Cd$_2$HgS$_2$Se in P3m1, #156 by MACE-MPA-0 (machine-learned potential) → lowest optical phonon at the zone centre (negative if imaginary) 25.14 cm⁻¹
iron bromide FeBr$_2$, nanosheet by DFT-PBE → lowest optical phonon at the zone centre (negative if imaginary) 84.82 cm⁻¹
lithium bromide LiBr in P6$_3$/mmc, #194 by RPBE+D3 → lowest optical phonon at the zone centre (negative if imaginary) 68.69 cm⁻¹, mean electronic relative permittivity 3.345, long-wavelength refractive index (mean over directions) 1.829, birefringence (extraordinary less ordinary index) -0.005; vs experiment: LiBr (Fm-3m): electronic permittivity = 3.2 (square of refractive index); LiBr (NaCl type, Fm-3m): refractive index = 1.784 (at 589 nm, 291 K)
Ca$_3$BN$_2$Br$_3$ in R32, #155 by PET-MAD-S 1.6 (machine-learned potential) → lowest optical phonon at the zone centre (negative if imaginary) 51.88 cm⁻¹
ZrSn$_2$S$_4$Se$_2$ in P3m1, #156 by PET-OMat-S+D3(BJ) (machine-learned potential) → lowest optical phonon at the zone centre (negative if imaginary) 24.09 cm⁻¹
InGaO3 in R-3, +2% biaxial strain in the (0001) plane, other dimensions held by DFT-PBE → lowest optical phonon at the zone centre (negative if imaginary) 116.1 cm⁻¹
ZrCo6Ge4Si2 in P-6m2 by PET-OMat-S (machine-learned potential) → lowest optical phonon at the zone centre (negative if imaginary) -79.42 cm⁻¹
alpha-CsCl in Pm-3m, -1.5% biaxial strain in the (111) plane by DFT-PBEsol → lowest optical phonon at the zone centre (negative if imaginary) 87.13 cm⁻¹, mean electronic relative permittivity 3.006; vs experiment: unstrained CsCl (Pm-3m): electronic permittivity = 2.63 (290 K)
Cd$_2$HgSeTe$_2$ in P3m1, #156 by PET-OMat-S+D3(BJ) (machine-learned potential) → lowest optical phonon at the zone centre (negative if imaginary) 19.89 cm⁻¹
4H-Ge, +2% biaxial strain in the (0001) plane, other dimensions held by GFN1-xTB (tight binding) → lowest optical phonon at the zone centre (negative if imaginary) 42.41 cm⁻¹
Co$_3$Cu$_3$In$_2$Bi$_2$ intermetallic in Pmm2, #25 by PET-OMat-S (machine-learned potential) → lowest optical phonon at the zone centre (negative if imaginary) 12.22 cm⁻¹
PbGeBr$_6$ in P312, #149 by vdW-DF-C09 → lowest optical phonon at the zone centre (negative if imaginary) -27.20 cm⁻¹
In$_2$AlPAs$_2$ in Imm2, #44 by PET-MAD-S 1.6 (machine-learned potential) → lowest optical phonon at the zone centre (negative if imaginary) 55.85 cm⁻¹
NiCu$_2$ intermetallic in Fm$\bar{3}$m, #225 by MACE-MPA-0 (machine-learned potential) → lowest optical phonon at the zone centre (negative if imaginary) 160.9 cm⁻¹
3C-SiC in F$\bar{4}$3m, #216, +1% uniaxial strain along [001] by DFT-PBEsol → lowest optical phonon at the zone centre (negative if imaginary) 797.9 cm⁻¹
KNaTa2O6 in P4/mmm by DFT-PBEsol (remark: doubtful) → lowest optical phonon at the zone centre (negative if imaginary) -32.21 cm⁻¹
indium gallium antimonide InGaSb$_2$ in P3m1, #156 by DFT-PBE → lowest optical phonon at the zone centre (negative if imaginary) 32.80 cm⁻¹
Ag3SBr in R3, on the lattice of Ag3SI by DFT-r2SCAN → lowest optical phonon at the zone centre (negative if imaginary) 30.41 cm⁻¹
2H-MoTe$_2$, +2% uniaxial strain along [11-20], other dimensions held by rev-vdW-DF2 → lowest optical phonon at the zone centre (negative if imaginary) 23.34 cm⁻¹
molybdenum telluride Mo$_4$Te$_3$ in R$\bar{3}$m, #166 by PBE+D3(BJ) → lowest optical phonon at the zone centre (negative if imaginary) 37.04 cm⁻¹
zinc-blende InAs in F-43m, -1.5% biaxial strain in the (001) plane by DFT-PBEsol → lowest optical phonon at the zone centre (negative if imaginary) 213.8 cm⁻¹
thallium carbide Tl$_4$C$_3$ in R$\bar{3}$m, #166 by PET-OMat-S (machine-learned potential) → lowest optical phonon at the zone centre (negative if imaginary) -50.02 cm⁻¹
titanium zirconium oxide TiZr$_2$O$_6$ in Immm, #71 by rigid-ion Morse (force field) → lowest optical phonon at the zone centre (negative if imaginary) -48.72 cm⁻¹
magnesium tin nitride MgSnN$_2$ in R3m, #160, +2% biaxial strain in the (11-20) plane by DFT-PBEsol → lowest optical phonon at the zone centre (negative if imaginary) 119.2 cm⁻¹